Calculated properties

Within CCSD(T)//ωB97X-D3(BJ), the gas-phase dissociation NiCl2(NHMe2) → NiCl(NHMe2) + Cl (remark: not checked against measurements) is found to have a bond dissociation energy D_0 of 3.32 eV.